Task: estimate the r²SCAN+rVV10 result for the reaction Hf(OiPr)4 → Hf(OiPr)3* + OiPr* (Hf(OiPr)4 = tetraisopropoxohafnium) at a full inhibitor layer of acetylacetone (enol) (bound by Hacac → C5H7O2* + ½ H2; 2.7 per nm²) on clean copper (111) surface (slab cell with a surface area of 1.48 nm²) (remark: an unconfirmed saddle; the inhibitors move aside, over an unknown barrier).
Answer: Bader charge of the reacting Cu atom at the transition state 0.25 e, Bader charge of the reacting Hf atom at the transition state 2.71 e and Bader charge of the reacting O atom at the transition state -1.13 e